Calculated properties

1. rutile TiO2, substitutional boron impurity at the titanium site: r²SCAN d_min(B–O), q = +3 1.41 Å, displacement of B from the lattice site in charge state +3 0.93 Å, d_min(B–O), q = -1 1.38 Å, displacement of B from the lattice site in charge state -1 1.13 Å
2. amorphous phase of In-Ga-Zn-O with 3:1:2 cation stoichiometry, O atom (neighbours Ga at 1.85 Å (which has 4 O), In at 2.08 Å (5 O), In at 2.10 Å (6 O); 2.51 Å from the defect) at interstitial H (charge -1; as H on metal; nearest metals In at 1.8 Å, In at 2.1 Å, Zn at 2.6 Å, Ga at 3.1 Å and In at 3.2 Å): r2SCAN ΔSCF (remark: not checked against measurements; a learned potential made the glass; usually not the lowest form at this charge; without the cell's charged background, about 0.2 eV higher per unit of positive charge) O 1s BE shift vs. mean O BE of the defect-free film -0.24 eV
3. amorphous GaZnO_x (Ga/Zn = 5/1), O atom (bonded to 2 Ga and 1 Zn; 3.23 Å from the defect) at an O vacancy holding one H (charge -1; as H on metal; the missing O was bonded to 3 Ga; nearest metals Ga at 1.5 Å, Ga at 1.7 Å, Ga at 1.9 Å, Ga at 3.3 Å and Ga at 3.5 Å): LAK on r2SCAN geometries (remark: such values missed their lab check; a learned potential made the glass; metals trap two of the electrons, and in HSE06 such forms are almost never as stable as charge +1) C_Q (e²qQ/h) of ¹⁷O 3.17 MHz
4. Σ35 (513)[11-2] symmetric tilt grain boundary in fcc Au: r²SCAN (remark: this method missed its lab check) grain-boundary energy, γGB 0.399 J m-2, excess volume normalized by grain boundary area 0.32 Å
5. step c-[CH(SiCl2)CHCHCHCH](ad) → c-[CH(SiCl)CHCHCHCH](ad) + Cl(ad) on the Si-terminated (011) facet of IrSi (b < a < c): rev-vdW-DF2 (remark: this method missed its lab check) barrier height from the adsorbed reactant to the transition state 0.40 eV
6. H-passivated Si0.5Ge0.5(100)-2×1 (one H on every dimer atom) after an uptake of 0.8 HF/nm², recoil ejection of SiHF from the surface, recoil: 7.019 eV to whole SiHF, direction: outward normal, Si-Si bonds to surface: 2, depth of group's Si below highest atom: 1.47 Å, cell: 1.22 nm², temperature: 0 K, one trajectory: r2SCAN molecular dynamics outward z-displacement of SiHF at time 151.3 fs 3.51 Å
7. 2H-WSe2, interstitial tantalum: HSE06 d_min(Ta–Se), q = 0 2.29 Å, d_min(Ta–Se), q = -2 2.31 Å
8. the Σ53 (950)[001] symmetric tilt grain boundary in bcc Mo: r²SCAN (remark: this method missed its lab check) grain-boundary energy, γGB 2.230 J m-2, excess volume normalized by grain boundary area 0.25 Å
9. reaction TiCpCl3(g) + 3/2 [AlCl3]2(g) + 9/2 H2(g) → TiAl(s) + AlCp(g) + AlCl3(g) + 9 HCl(g): RPBE//rev-vdW-DF2 (remark: this method missed its lab check, putting depositions too far uphill) electronic energy change of the reaction, ΔE 11.48 eV, ΔG at 200 °C with each gas at 1 bar 8.47 eV, ΔG at 300 °C with each gas at 1 bar 7.87 eV, ΔG at 400 °C with each gas at 1 bar 7.28 eV
10. the gas-phase dissociation SnF3Br⁺ → SnF3⁺ + Br: ωB97M-V//ωB97X-D3(BJ) (remark: not checked against measurements) energy of dissociation at 0 K 1.54 eV
11. Ta at the coincidence interface of Ru(0001) with Al-terminated α-Al2O3(0001), one solute atom per 0.76 nm², matched at 3:1 surface cells, rotated by 30°, Al2O3 strained by -1.6% and -1.6%: GGA-PBEsol (remark: not checked against measurements; an idealized interface, with no sites tried inside the Al2O3; the cell's two interfaces act on each other across the thin layer; a lower structure may exist; a lower, rearranged form isn't counted) lowest segregation energy, referenced to a substitutional site in bulk Ru (negative values favour segregation) -0.40 eV
12. B at the Ru(0001)/N-terminated WC-type TaN(0001) coincidence interface, most stable interstitial site, one solute atom per 1.01 nm², matched at 16:13 surface cells, rotated by 13.9°, TaN strained by 2.2% and 2.2%: r²SCAN (remark: not checked against measurements; an idealized interface, with no sites tried inside the TaN) E_seg relative to an interstitial site in bulk Ru (negative if bound) -0.73 eV
13. transformation of CH3C(O)OOH plus GeHF2(GeH3) into CH3COOH plus GeF2(OH)(GeH3) under aqueous conditions, 1 M undissociated species in pure water, implicit solvent only: PBE0-D3(BJ)/SMD//B3LYP-D4 (remark: checked against only a few measurements) free energy of reaction ΔGr (T = 25 °C) -382.1 kJ mol⁻¹
14. [ZrF2(OH)3(H2O)]⁻ in aqueous solution, oct., spin mult. 1: B3LYP-D4/C-PCM with 12 explicit outer waters ⟨d(Zr–F)⟩ 2.056 Å, average Zr–O distance to the hydroxo ligands 2.058 Å, average Zr–OH₂ bond length 2.337 Å, total number of HBs donated to the outer solvating waters 4, number of H-bonds accepted by the solute from the outer waters 8
15. amorphous InGaZnO4, In atom (neighbours O at 2.12, 2.13, 2.13, 2.16, 2.28 and 2.35 Å; nearest metal Zn at 2.95 Å; 5.66 Å from the defect) at an O vacancy holding one H (charge 0; as H on metal; the missing O was bonded to 1 Ga and 2 Zn; nearest metals Ga at 1.7 Å, Zn at 2.1 Å, In at 2.6 Å, Zn at 3.0 Å and Zn at 3.4 Å): HSE06 on r2SCAN geometries (remark: not checked against measurements; a learned potential made the glass; this method's Ga and In couplings were 30 to 70% too small in two measured radicals; the isotropic part lacks core polarization; this form is never the stable one in HSE06) isotropic hyperfine interaction with the indium-115 nucleus 55.1 MHz, smallest-magnitude principal value of the ¹¹⁵In hyperfine tensor 54.0 MHz, principal ¹¹⁵In hyperfine coupling constant of intermediate magnitude 54.7 MHz, largest-magnitude principal value of the ¹¹⁵In hyperfine tensor 56.6 MHz
16. rutile GeO2, substitutional nitrogen impurity at the oxygen site, charge state q = 0, spin S = 1/2, defect density 1×10²⁰ cm⁻³: PBEsol (partly with r2SCAN force constants) + T-matrix and Boltzmann transport (remark: the same calculation in r2SCAN missed its lab check; leaves out scattering by the defect's spin or reorientation) mean defect scattering rate of 1.5 THz phonons 0.055 ns⁻¹, mean defect scattering rate of 2 THz phonons 0.18 ns⁻¹, mean defect scattering rate of 3 THz phonons 1.1 ns⁻¹, mean defect scattering rate of 4 THz phonons 6.5 ns⁻¹, mean defect scattering rate of 6 THz phonons 12 ns⁻¹, mean defect scattering rate of 8 THz phonons 9.0 ns⁻¹